First-principles data

Cl-covered Ge(110), reaction AsH3(g) + Cl* → AsH2* + HCl(g) (exchange with a surface group; the two bonds swap partners) at a surface Ge atom, 1.36 nm² cell
functional: r2SCAN+rVV10
remark: includes the strain of a crowded layer
R(As-Ge) in the transition-state geometry, new bond: 2.50 angstrom
R(H-Cl) in the transition-state geometry, new bond: 1.52 angstrom
d(As–H) at the TS (bond cleaved): 1.73 angstrom
d(Ge–Cl) at the TS (bond cleaved): 3.10 angstrom
lower limit of the transition-state imaginary frequency: 371 cm-1